DFT results

At the PBEsol level, A15 Nb3Si (#223) (biaxially strained by -1.5% in the (001) plane) (remark: doubtful) shows a strain energy E_s of 8.995 meV per atom.
According to r2SCAN, PbHfSiO5 (#15) (biaxially strained by +1.5% in the (100) plane) (remark: doubtful) has a strain energy E_s of 5.472 meV per atom.